Simulation summary

| Crystal | Case | Theory | Remark | EB^F(Hf 4f, solid) − EB^V(Hf 4f, HfF₄ gas) [eV] |
|---|---|---|---|---|
| amorphous HfO₂ film with TiN(001) top and bottom electrodes and 5.2 × 10¹⁴ cm⁻² of extra oxygen | mean line of the regular Hf atoms 3 to 5.5 Å from the metal in the amorphous HfO2 in a stack | LAK ΔSCF on r2SCAN geometries | one small model of the interface; the stack has a lower, rebuilt form; the oxide's binding energies are probably too high | -8.65 |